Simulation summary

r2SCAN predicts that tetragonal Ga5CoSm (P4/mmm) has a field gradient Vzz (Co) of -0.88 ×10²¹ V/m², a field gradient's asymmetry (Co) of 0.00, a quadrupole coupling size (Co) of 8.97 MHz and a highest NQR line (Co) of 1.92 MHz. r2SCAN predicts that Ca5Pt2Au2 (Cmce) has an interband ε2 (3 eV) of 5.2 and an interband ε2 (5 eV) of 4.9. r2SCAN predicts that V4GaAsN2 (P-6m2) has a unscreened plasma energy of free electrons of 3.39 eV, a least unscreened plasma energy over polarisations of 2.58 eV, a lowest plasmon of 17.03 eV, a plasmonic quality −ε1/ε2 at 633 nm of 0.02, a sunlight absorbed by an opaque piece of 41 % and a daylight through a 10 nm film of 23 %. GW (G₀W₀@r2SCAN) gives KErO2 (R-3m) (remark: 4f levels left out) a calculated least direct gap of 6.45 eV, a quasiparticle weight at valence top of 0.78 and a quasiparticle weight at conduction bottom of 0.85. r2SCAN shifted to the HSE06 gap gives CuCrS2 (P3m1) a calculated onset above band gap of 0.48 eV, an onset of direct absorption at 10 per μm of 2.06 eV, a direct absorption at 589 nm of 16 per μm and an efficiency of an ideal solar cell 0.5 μm thick by direct absorption of 17.0 %. r2SCAN predicts that Y3Ag8 (C2/m) has a colour CIELAB (L*) of 79, a colour CIELAB (a*) of -1, a colour CIELAB (b*) of 6 and a colour CIELAB (C*) of 6. HSE06 predicts that trigonal Al2NiLa3O9 (P321) has a calculated gap of one spin of 4.05 eV. r2SCAN predicts that Co2Be (I4/mmm) has a volume of 9.4 Å³/atom. r2SCAN+SOC gives RbSi3BO8 (C2) a valence spin splitting of 0.00 meV and a conduction spin splitting of 0.00 meV. r2SCAN predicts that cubic ZnRuNiNb (F-43m) has a states at the Fermi level of 0.63 per eV per atom. r2SCAN gives monoclinic Ge14Si17P (Pm) a volume of 21.1 Å³/atom. r2SCAN gives orthorhombic Zn3AgY (Cmcm) an absorption of a small sphere in water (400 to 700 nm) of 27 μm²/μm³ and an absorption of a small sphere in water (700 to 1350 nm) of 3.5 μm²/μm³.